Calculated properties

Task: estimate the rev-vdW-DF2 result for Cu2ZnPd [Fm-3m].
Answer: N(E) within ~0.4 eV of EF 0.328 states/eV per atom and largest normal-mode wavenumber at the simulation cell's Brillouin-zone center 214.0 cm^-1

Task: estimate the HSE06 result for intermetallic Mo3Ni [#65].
Answer: computed band gap Eg 0.00 eV

Task: estimate the r2SCAN+SOC result for intermetallic HfTiNbAu [#99].
Answer: N(E) within ~0.2 eV of EF 0.984 states/eV per atom

Q: What does r2SCAN+SOC give for CsRbCa2AsSb [P4mm]?
A: The atomic volume is 39.3 Å³/atom.

Q: What does TASK give for In4AlSb3P2 [#8] ((001) biaxial strain, ε = -0.5%)?
A: The computed band gap Eg is 0.97 eV.

Q: What does HSE06 give for Ta2NbPd [P4/mmm]?
A: The N(E) within ~0.2 eV of EF is 0.729 states/eV per atom and the average electron speed at the Fermi level is 4.444 10⁵ m/s.

Task: estimate the HSE06 result for the tin silicide SnSi7 [#8].
Answer: computed direct band gap 1.059 eV

Task: estimate the r2SCAN result for the barium tin germanide Ba2SnGe [#38].
Answer: atomic volume 36.6 Å³/atom